First-principles data

## reaction SiH2Cl2* → SiHCl2* + H* on Si-terminated CoSi2(111) precovered with 2.7 Me-amd per nm², 1.49 nm² cell, Me-amd: N,N'-dimethylacetamidinate
rev-vdW-DF2 results
remark: this method missed its lab check on clean surfaces' barriers; the layer has a lower arrangement that the search missed
activation barrier from the adsorbed reactant: 0.15 eV

## CH3CH2OH* → CH3CHOH* + H* on Mo(110) precovered with 10.7 O/nm², slab cell with a surface area of 1.12 nm²
RPBE//rev-vdW-DF2 results
remark: the layer has a lower arrangement that the search missed
activation barrier from the adsorbed reactant: 1.60 eV
energy of the transition state less that on the clean surface, both relative to the gas: 0.72 eV

## the reaction Rh(C2H4)2(acac)* → Rh(C2H4)(acac)* + C2H4* on Rh(111) precovered with 5.7 NH per nm², 1.57 nm² cell, acac: acetylacetonate
optB88-vdW//rev-vdW-DF2 results
remark: the same calculation in rev-vdW-DF2 missed its lab check on clean surfaces' barriers; the barrier may be far too high, as the path may not begin at the reactant's lowest pose; DFT didn't follow the whole path
activation barrier from the adsorbed reactant: 1.38 eV

## RuCl2(CO)3* → RuCl2(CO)2* + CO* on Cl-precovered, Al-terminated RuAl(100) (3.7 Cl/nm²), slab cell with a surface area of 1.07 nm²
optB88-vdW//rev-vdW-DF2 results
remark: the same calculation in rev-vdW-DF2 missed its lab check on clean surfaces' barriers; the search may have missed a lower arrangement of the layer
activation barrier from the adsorbed reactant: 1.12 eV
energy of the transition state relative to the gas-phase reactant: -3.17 eV
energy of the transition state less that on the clean surface, both relative to the gas: 0.63 eV

## reaction Ru(Me-amd)2(CO)2* → Ru(Me-amd)(CO)2* + Me-amd* on Ru(0001) precovered with 5.0 O per nm², 1.59 nm² cell, Me-amd: N,N'-dimethylacetamidinate
rev-vdW-DF2 results
remark: this method missed its lab check on clean surfaces' barriers
activation barrier from the adsorbed reactant: 0.49 eV
energy of the transition state relative to the gas-phase reactant: -3.34 eV

## reaction Al(CH2CHCH2)* → Al* + CH2CHCH2* on Al-terminated NiAl(100)
r2SCAN+rVV10//rev-vdW-DF2 results
remark: the same calculation in rev-vdW-DF2 missed its lab check; the saddle has no imaginary mode on a rigid slab; the barrier may be too low, as DFT didn't follow the whole path
activation barrier from the adsorbed reactant: 0.39 eV

## CH3F* dissociation to CH3* + F* at the (100) surface of iridium
RPBE//rev-vdW-DF2 results
remark: the reactant is unbound in this method, so this means little
activation barrier from the adsorbed reactant: 1.70 eV

## dissociation of adsorbed SiBr3N(CH3)2 into adsorbed N(CH3)2 and SiBr3 on the Si-terminated Mo5Si3(110) surface
RPBE//rev-vdW-DF2 results
remark: only an estimate, as no saddle converged; further bonds break past the saddle; the reactant is unbound in this method, so this means little
activation barrier from the adsorbed reactant: 0.35 eV

## elementary step Si3H8* → SiH3SiH2SiH2* + H* on NbSi2(10-12) (Si termination) with CH3 pre-adsorbed at 7.8 per nm², slab cell with a surface area of 1.53 nm²
r2SCAN+rVV10//rev-vdW-DF2 results
remark: the same calculation in rev-vdW-DF2 missed its lab check on clean surfaces' barriers; the surface itself rearranges; it may split as it lands; may include a further rebuilding of the surface; getting through the layer probably has a higher barrier; the top lies below the separated reactants or products
activation barrier from the adsorbed reactant: -0.01 eV

## reaction SiH2Cl2* → SiH2Cl* + Cl* on Si-terminated PtSi(011) (axes b < a < c) precovered with 6.3 Cl per nm², slab cell with a surface area of 1.58 nm²
rev-vdW-DF2 results
remark: this method missed its lab check on clean surfaces' barriers; the surface itself rearranges; the barrier may be too high, as the path starts above the reactants' lowest state; the layer rearranges into a higher form than its reference, and a lower one may exist
activation barrier from the adsorbed reactant: 2.20 eV

## reaction Ni(tmeda)Cl2* → NiCl2* + tmeda* on Ni/Si-terminated NiSi(111) precovered with 5.2 CH3 per nm², 1.54 nm² cell, tmeda: tetramethylethylenediamine
r2SCAN+rVV10//rev-vdW-DF2 results
remark: the same calculation in rev-vdW-DF2 missed its lab check on clean surfaces' barriers; DFT didn't follow the whole path; may be bound too weakly, as this method favours another spin
activation barrier from the adsorbed reactant: 0.65 eV
energy of the transition state relative to the gas-phase reactant: 0.56 eV

## reaction Ni(CH3NC(CH3)NCH2)(Me-amd)* → Ni(Me-amd)* + CH3NC(CH3)NCH2* on Al-terminated Ni2Al3(10-11), Me-amd: N,N'-dimethylacetamidinate
r2SCAN+rVV10//rev-vdW-DF2 results
remark: the same calculation in rev-vdW-DF2 missed its lab check
activation barrier from the adsorbed reactant: 0.97 eV